Computed values

Task: estimate the LAK on r2SCAN geometries result for an O atom (bonded to 3 Ga; 2.83 Å from the defect) at an O vacancy holding one H (charge +1; as H on metal; the missing O was bonded to 3 Ga; nearest metals Ga at 1.9 Å, Ga at 2.0 Å, Ga at 2.1 Å, Ga at 3.0 Å and Ga at 3.5 Å) in a-GaZnO (Ga:Zn = 5:1) (remark: such values missed their lab check; a learned potential made the glass).
Answer: quadrupole coupling C_Q of ¹⁷O 4.37 MHz

Q: What does DFT (r2SCAN) give for an O atom (bonded to 3 Ga; to 4 Ga without the defect; 3.39 Å from the defect) at an O vacancy (charge 0; the missing O was bonded to 2 Ga; nearest metals Ga at 1.4 Å, Ga at 1.6 Å, Ga at 2.7 Å, Ga at 3.6 Å and Ga at 3.6 Å) in amorphous Ga2O3 (remark: such values missed their lab check; a learned potential made the glass)?
A: The quadrupole coupling C_Q of ¹⁷O is 4.62 MHz and the field-gradient asymmetry η is 0.38.

Task: estimate the HSE06 on r2SCAN geometries result for an O atom (bonded to 2 In and 2 Zn; 3.92 Å from the defect) at interstitial H (charge -1; as H on metal; nearest metals Zn at 1.7 Å, Zn at 1.8 Å, In at 2.9 Å, Zn at 3.0 Å and Zn at 3.2 Å) in a-InZnO (In:Zn = 1:2) (remark: such values missed their lab check; a learned potential made the glass; usually not the lowest form at this charge).
Answer: quadrupole coupling C_Q of ¹⁷O -2.99 MHz

Q: What does DFT (r2SCAN) give for an O atom (bonded to 1 In and 3 Ga; to 1 In and 2 Ga without the defect; 2.55 Å from the defect) at an O vacancy with one H 5.5 Å away (charge +1; as H on metal; the missing O was bonded to 1 In and 2 Ga; the metals nearest to the vacant site are Ga at 1.8 Å, Ga at 2.1 Å, In at 2.3 Å, Ga at 2.8 Å and Ga at 3.3 Å) in amorphous InGaZnO_x (In/Ga/Zn molar ratio 2/3/1) (remark: such values missed their lab check; a learned potential made the glass)?
A: The quadrupole coupling C_Q of ¹⁷O is -2.26 MHz and the field-gradient asymmetry η is 0.75.

Task: estimate the DFT (r2SCAN) result for an O atom (bonded to 1 Ga and 2 Zn; to 1 In, 1 Ga and 2 Zn without the defect; 3.08 Å from the defect) at an O vacancy (charge 0; the missing O was bonded to 1 In, 1 Ga and 1 Zn; nearest metals Ga at 1.7 Å, In at 1.8 Å, Zn at 1.9 Å, Ga at 3.7 Å and In at 4.0 Å) in amorphous In-Ga-Zn oxide (In:Ga:Zn = 1:2:1) (remark: such values missed their lab check; a learned potential made the glass).
Answer: quadrupole coupling C_Q of ¹⁷O 4.99 MHz and field-gradient asymmetry η 0.29

Q: What does DFT (r2SCAN) give for an O atom (bonded to 2 Ga and 1 Zn; 2.80 Å from the defect) at interstitial H (charge -1; as a hydroxyl; nearest metals Ga at 2.4 Å, Zn at 2.5 Å, Ga at 2.7 Å, Zn at 2.8 Å and Ga at 2.9 Å) in a-GaZnO (Ga:Zn = 2:1) (remark: such values missed their lab check; a learned potential made the glass; metals trap two of the electrons; includes a lasting rearrangement of the glass)?
A: The quadrupole coupling C_Q of ¹⁷O is 4.68 MHz and the field-gradient asymmetry η is 0.80.

Task: estimate the HSE06 on r2SCAN geometries result for an O atom (bonded to 2 In and 1 Ga; 2.91 Å from the defect) at an O vacancy (charge 0; the missing O was bonded to 3 Ga; nearest metals Ga at 1.5 Å, In at 2.2 Å, Ga at 2.8 Å, Ga at 2.9 Å and Ga at 3.4 Å) in a-InGaO (In:Ga = 1:2) (remark: such values missed their lab check; a learned potential made the glass).
Answer: quadrupole coupling C_Q of ¹⁷O -3.88 MHz

Task: estimate the HSE06 on r2SCAN geometries result for an O atom (bonded to 1 In and 3 Zn; 3.29 Å from the defect) at interstitial H (charge -1; as H on metal; nearest metals Zn at 1.7 Å, In at 1.9 Å, Zn at 2.9 Å, Zn at 3.4 Å and Ga at 3.5 Å) in amorphous InGaZnO_x (In/Ga/Zn molar ratio 2/1/3) (remark: such values missed their lab check; a learned potential made the glass; usually not the lowest form at this charge; includes a lasting rearrangement of the glass).
Answer: quadrupole coupling C_Q of ¹⁷O 3.03 MHz

Q: What does DFT (r2SCAN) give for an O atom (bonded to 2 Ga and 1 Zn at 1.83 to 1.97 Å) in amorphous InGaZnO_x (In/Ga/Zn molar ratio 1/4/1) (melt-quench model no. 5, without defects) (remark: such values missed their lab check; a learned potential made the glass)?
A: The quadrupole coupling C_Q of ¹⁷O is 4.80 MHz and the field-gradient asymmetry η is 0.70.

Q: What does LAK on r2SCAN geometries give for an O atom (bonded to 3 Ga; 3.68 Å from the defect) at interstitial H (charge +1; as a hydroxyl; nearest metals Ga at 2.4 Å, Ga at 2.5 Å, In at 2.5 Å, Ga at 2.7 Å and Ga at 3.3 Å) in amorphous In-Ga oxide (In:Ga = 1:5) (remark: such values missed their lab check; a learned potential made the glass)?
A: The quadrupole coupling C_Q of ¹⁷O is 6.47 MHz.

Task: estimate the DFT (r2SCAN) result for an O atom (bonded to 2 Ga and 2 Zn; to 2 Ga and 1 Zn without the defect; 2.90 Å from the defect) at interstitial H (charge +1; as a hydroxyl; nearest metals Zn at 2.5 Å, Ga at 2.5 Å, Zn at 2.5 Å, Zn at 2.6 Å and Ga at 2.8 Å) in a-GaZnO (Ga:Zn = 1:1) (remark: such values missed their lab check; a learned potential made the glass; includes a lasting rearrangement of the glass).
Answer: quadrupole coupling C_Q of ¹⁷O -2.63 MHz and field-gradient asymmetry η 0.62

Q: What does DFT (r2SCAN) give for an O atom (bonded to 3 In and 1 Zn; 2.95 Å from the defect) at an O vacancy holding one H (charge -1; as H on metal; the missing O was bonded to 2 In, 1 Ga and 1 Zn; nearest metals Ga at 1.6 Å, In at 2.1 Å, In at 2.2 Å, Zn at 2.9 Å and Zn at 3.0 Å) in amorphous In-Ga-Zn oxide (In:Ga:Zn = 3:2:1) (remark: such values missed their lab check; a learned potential made the glass; it may ionize in a larger cell; metals trap two of the electrons, and in HSE06 such forms are almost never as stable as charge +1)?
A: The quadrupole coupling C_Q of ¹⁷O is 2.62 MHz and the field-gradient asymmetry η is 0.72.

Task: estimate the DFT (r2SCAN) result for an O atom (bonded to 2 In and 1 Ga; to 3 In and 1 Ga without the defect; 3.41 Å from the defect) at an O vacancy (charge +2; the missing O was bonded to 3 In and 2 Zn; nearest metals In at 2.3 Å, Zn at 2.5 Å, In at 2.5 Å, Zn at 2.5 Å and In at 2.6 Å) in amorphous In-Ga-Zn oxide (In:Ga:Zn = 4:1:1) (remark: such values missed their lab check; a learned potential made the glass; includes a lasting rearrangement of the glass).
Answer: quadrupole coupling C_Q of ¹⁷O -3.17 MHz and field-gradient asymmetry η 0.73

Task: estimate the DFT (r2SCAN) result for an O atom (bonded to 4 Zn at 1.94 to 1.96 Å) in a-GaZnO (Ga:Zn = 1:5) (melt-quench model no. 6, without defects) (remark: such values missed their lab check; a learned potential made the glass).
Answer: quadrupole coupling C_Q of ¹⁷O -1.73 MHz and field-gradient asymmetry η 0.10

Q: What does DFT (r2SCAN) give for an O atom (bonded to 3 In and 1 Ga at 1.83 to 2.36 Å) in a-InGaO (In:Ga = 2:1) (melt-quench model no. 7, without defects) (remark: such values missed their lab check; a learned potential made the glass)?
A: The quadrupole coupling C_Q of ¹⁷O is 4.20 MHz and the field-gradient asymmetry η is 0.86.

Q: What does LAK on r2SCAN geometries give for an O atom (bonded to 2 In and 2 Zn; 3.72 Å from the defect) at an O vacancy (charge +2; the missing O was bonded to 2 In and 2 Zn; nearest metals In at 2.1 Å, Zn at 2.4 Å, In at 2.6 Å, Zn at 2.8 Å and Zn at 2.8 Å) in amorphous In-Ga-Zn oxide (In:Ga:Zn = 5:1:3) (remark: such values missed their lab check; a learned potential made the glass; includes a lasting rearrangement of the glass)?
A: The quadrupole coupling C_Q of ¹⁷O is 1.03 MHz.

Task: estimate the HSE06 on r2SCAN geometries result for an O atom (bonded to 3 In and 1 Zn; 2.85 Å from the defect) at an O vacancy holding one H (charge -1; as H on metal; the missing O was bonded to 4 In; nearest metals In at 1.9 Å, In at 2.0 Å, In at 2.3 Å, In at 2.9 Å and Zn at 3.7 Å) in amorphous In-Zn oxide (In:Zn = 5:1) (remark: such values missed their lab check; a learned potential made the glass; it may ionize in a larger cell; metals trap two of the electrons, and in HSE06 such forms are almost never as stable as charge +1).
Answer: quadrupole coupling C_Q of ¹⁷O 4.84 MHz

Q: What does DFT (r2SCAN) give for an O atom (bonded to 4 In at 2.14 to 2.26 Å) in a-InZnO (In:Zn = 2:1) (melt-quench model no. 8, without defects) (remark: such values missed their lab check; a learned potential made the glass)?
A: The quadrupole coupling C_Q of ¹⁷O is 1.63 MHz and the field-gradient asymmetry η is 0.42.

Task: estimate the DFT (r2SCAN) result for an O atom (bonded to 1 Ga and 2 Zn; 2.52 Å from the defect) at an O vacancy (charge 0; the missing O was bonded to 4 Zn; nearest metals Zn at 1.7 Å, Zn at 1.8 Å, Zn at 2.0 Å, Zn at 3.1 Å and Zn at 3.3 Å) in a-GaZnO (Ga:Zn = 1:2) (remark: such values missed their lab check; a learned potential made the glass).
Answer: quadrupole coupling C_Q of ¹⁷O 4.12 MHz and field-gradient asymmetry η 0.34

Task: estimate the HSE06 on r2SCAN geometries result for an O atom (bonded to 4 In at 2.18 to 2.28 Å) (the higher in coupling of 2 such) in amorphous In2O3 (defect-free, quenched sample 5) (remark: such values missed their lab check; a learned potential made the glass; the sign means little, as η is near 1).
Answer: quadrupole coupling C_Q of ¹⁷O -2.60 MHz

Q: What does LAK on r2SCAN geometries give for an O atom (bonded to 3 In and 1 Ga; 3.38 Å from the defect) at an O vacancy holding one H (charge -1; as H on metal; the missing O was bonded to 1 In, 2 Ga and 1 Zn; nearest metals Ga at 1.5 Å, Zn at 1.7 Å, In at 2.4 Å, Ga at 2.5 Å and Ga at 2.9 Å) in glassy InGaZnO4 (remark: such values missed their lab check; a learned potential made the glass; it may ionize in a larger cell; metals trap two of the electrons, and in HSE06 such forms are almost never as stable as charge +1)?
A: The quadrupole coupling C_Q of ¹⁷O is 2.63 MHz.

Q: What does HSE06 on r2SCAN geometries give for an O atom (bonded to 2 In and 2 Zn; 3.13 Å from the defect) at an O vacancy (charge 0; the missing O was bonded to 1 Ga and 3 Zn; nearest metals Ga at 1.4 Å, Zn at 1.7 Å, Zn at 1.7 Å, Zn at 2.3 Å and Zn at 3.3 Å) in amorphous InGaZnO_x (In/Ga/Zn molar ratio 1/1/2) (remark: such values missed their lab check; a learned potential made the glass)?
A: The quadrupole coupling C_Q of ¹⁷O is 1.83 MHz.